First-principles data

Crystal  Symmetry  Case  Method  Remark  Result
Ga₃Al₂P₂Sb₃  R3m  [11-20]–[1-100] shear strain: +4.5%  PET-OMat-S (machine-learned potential)  -  E_strain 5.625 meV/atom; shear stress 1.545 GPa
CdCN₂  R-3m  biaxial ε_∥ = +1.6%, (11-20) plane  DFT (r2SCAN)  -  E_strain 3.887 meV/atom; ⟨σ_∥⟩ (tension positive) 3.056 GPa
wurtzite Si₀.₅Ge₀.₅  P6₃mc  biaxial ε_∥ = -1.2%, (0001) plane  GFN1-xTB (tight binding)  -  E_strain 3.548 meV/atom; ⟨σ_∥⟩ (tension positive) -2.084 GPa
W₃MoSe₂Te₆  P3m1  -1.2% axial strain in the [1-100] direction  rVV10  -  E_strain 1.435 meV/atom; σ_uniaxial (tensile > 0) -1.534 GPa
BaLaAgS₃  Cmcm  +3% axial strain in the [001] direction  MACE-MPA-0 (machine-learned potential)  -  E_strain 4.590 meV/atom; σ_uniaxial (tensile > 0) 1.799 GPa
Ag2PbBr4  C2/m  +0.75% biaxial strain in the (010) plane  GFN1-xTB (tight binding)  doubtful: it relaxed to a cell whose proportions differ from the given one's by over 8%  E_strain 0.368 meV/atom; ⟨σ_∥⟩ (tension positive) 0.261 GPa
ZnAlAsS  R3m  +1% biaxial strain in the (10-10) plane  DFT-PBEsol  -  E_strain 1.802 meV/atom; ⟨σ_∥⟩ (tension positive) 1.359 GPa
Na₂AgCl₃  Immm  ε_biax = +2% in the (001) plane, all other strains zero  DFT-PBEsol  -  E_strain 3.781 meV/atom; ⟨σ_∥⟩ (tension positive) 1.356 GPa
3R-CuAlO₂  -  -2% axial strain in the [0001] direction  AM05  -  E_strain 6.944 meV/atom; σ_uniaxial (tensile > 0) -10.79 GPa
Si5C3Ge2  I-4m2  -1.6% biaxial strain in the (001) plane  DFT (r2SCAN)  doubtful  E_strain 3.365 meV/atom
AlBAs₂  P-4m2  biaxial ε_∥ = +1%, (001) plane  DFT-PBEsol  -  E_strain 1.864 meV/atom; ⟨σ_∥⟩ (tension positive) 1.647 GPa
In5Ga2Sb3As4  R3m  -3.6% uniaxial strain along [0001]  DFT-PBEsol  -  E_strain 9.999 meV/atom; σ_uniaxial (tensile > 0) -2.990 GPa
LaPtSn  P-6m2  biaxial ε_∥ = -3.6%, (11-20) plane  DFT-PBEsol  doubtful  E_strain 22.25 meV/atom
WMo2Cr  F-43m  -2.25% biaxial strain in the (001) plane  DFT (LDA)  -  E_strain 27.39 meV/atom; ⟨σ_∥⟩ (tension positive) -14.22 GPa
Ga₂AlNP₂  Imm2  biaxial ε_∥ = -3%, (001) plane  DFT (r2SCAN)  -  E_strain 17.95 meV/atom; ⟨σ_∥⟩ (tension positive) -5.921 GPa
K₃GeSe₃  C2/m  biaxial ε_∥ = -3.6%, (010) plane  DFT (LDA)  -  E_strain 13.32 meV/atom; ⟨σ_∥⟩ (tension positive) -2.184 GPa
Y₂O₂Te  I4/mmm  biaxial ε_∥ = -1.6%, (110) plane  PET-OMAD-S (machine-learned potential)  -  E_strain 6.239 meV/atom; ⟨σ_∥⟩ (tension positive) -3.672 GPa
MgZnSSe  R3m  -1.5% biaxial strain in the (10-10) plane  DFT-PBEsol  -  E_strain 3.106 meV/atom; ⟨σ_∥⟩ (tension positive) -1.483 GPa
Ag₂CdGeS₄  I-42m  -1% axial strain in the [100] direction  DFT-PBEsol  -  E_strain 0.206 meV/atom; σ_uniaxial (tensile > 0) -0.293 GPa
LiY₂AuO₂Te₂  P-4m2  +1.6% axial strain in the [100] direction  OFR2  -  E_strain 1.630 meV/atom; σ_uniaxial (tensile > 0) 1.840 GPa
Sn₂Si₃C₄Ge  P3m1  [11-20] axis strained by +1%, remaining dimensions unchanged  PET-MAD-S 1.6 (machine-learned potential)  -  E_strain 1.138 meV/atom; σ_uniaxial (tensile > 0) 2.490 GPa
ordered In₀.₂₅Ga₀.₇₅N  Amm2  biaxial ε_∥ = +1%, (001) plane  DFT-PBEsol  -  E_strain 1.391 meV/atom; ⟨σ_∥⟩ (tension positive) 2.064 GPa
Sr5Se4Te  Immm  +3.6% uniaxial strain along [001]  PET-OMat-S (machine-learned potential)  -  E_strain 6.995 meV/atom; σ_uniaxial (tensile > 0) 1.914 GPa
rock-salt TaC  -  +3% axial strain in the [110] direction  PET-OMAD-S (machine-learned potential)  -  E_strain 9.808 meV/atom; σ_uniaxial (tensile > 0) 9.973 GPa